[DFT-PBEsol] ZrSi (#63), vacancy-nitrogen pair (Vac_Zr–N_i) (remark: not checked against measurements): formation energy relative to the most stable N site in the extreme Zr-rich limit, where a native defect has zero formation energy = 6.60 eV, formation energy relative to the most stable N site in the extreme Si-rich limit, where a native defect has zero formation energy = 0.47 eV, E_f − E_f,min for N sites at mid-range chemical potentials = 2.71 eV
[DFT-PBEsol] HfAl (#63), vacancy-nitrogen pair (Vac_Hf–N_i) (remark: not checked against measurements; a lower pair with a displaced host atom isn't counted; only metastable, as the same atoms are lower as a pair): formation energy relative to the most stable N site in the extreme Hf-rich limit, where a native defect has zero formation energy = 3.62 eV, formation energy relative to the most stable N site in the extreme Al-rich limit, where a native defect has zero formation energy = 2.46 eV, E_f − E_f,min for N sites at mid-range chemical potentials = 3.04 eV
[DFT (r2SCAN)] Al3Ti (I4/mmm), interstitial N next to a vacancy of Al, vacancy on the 2b Al site, D022 structure (remark: not checked against measurements): formation energy relative to the most stable N site in the extreme Al-rich limit, where a native defect has zero formation energy = 1.66 eV, formation energy relative to the most stable N site in the extreme Ti-rich limit, where a native defect has zero formation energy = 1.00 eV, E_f − E_f,min for N sites at mid-range chemical potentials = 1.33 eV
[DFT (r2SCAN)] Al3Zr (I4/mmm), interstitial N next to a vacancy of Zr, D023 structure (remark: not checked against measurements): formation energy relative to the most stable N site in the extreme Al-rich limit, where a native defect has zero formation energy = 0.00 eV, formation energy relative to the most stable N site in the extreme Zr-rich limit, where a native defect has zero formation energy = 2.00 eV, E_f − E_f,min for N sites at mid-range chemical potentials = 0.60 eV
[DFT-PBEsol] Al3Hf (#139), vacancy-nitrogen pair (Vac_Al–N_i), vacancy on the 4d Al site, in a hole beside the vacant site, D022 structure (remark: not checked against measurements): formation energy relative to the most stable N site in the extreme Al-rich limit, where a native defect has zero formation energy = 2.08 eV, formation energy relative to the most stable N site in the extreme Hf-rich limit, where a native defect has zero formation energy = 1.34 eV, E_f − E_f,min for N sites at mid-range chemical potentials = 1.71 eV
[DFT (r2SCAN)] Al3Li (Pm-3m), rearranged defect that began as N on Al's site (remark: not checked against measurements; a host atom left its site as it relaxed; may not be converged with the cell's size): formation energy relative to the most stable N site in the extreme Al-rich limit, where a native defect has zero formation energy = 0.76 eV, formation energy relative to the most stable N site in the extreme Li-rich limit, where a native defect has zero formation energy = 0.63 eV, E_f − E_f,min for N sites at mid-range chemical potentials = 0.69 eV
[DFT (r2SCAN)] Zr4Al3 (P6/mmm), rearranged defect that began as N on Zr's site, begun on the 2e Zr site (remark: not checked against measurements; a host atom left its site as it relaxed; it's magnetic in only some functionals): formation energy relative to the most stable N site in the extreme Zr-rich limit, where a native defect has zero formation energy = 2.23 eV, formation energy relative to the most stable N site in the extreme Al-rich limit, where a native defect has zero formation energy = 0.90 eV, E_f − E_f,min for N sites at mid-range chemical potentials = 1.56 eV
[DFT (r2SCAN)] Al8Mo3 (#12), vacancy-nitrogen pair (Vac_Mo–N_i), vacant Mo 4i position, β = 101° (remark: not checked against measurements): formation energy relative to the most stable N site in the extreme Al-rich limit, where a native defect has zero formation energy = 0.00 eV, formation energy relative to the most stable N site in the extreme Mo-rich limit, where a native defect has zero formation energy = 2.47 eV, E_f − E_f,min for N sites at mid-range chemical potentials = 1.08 eV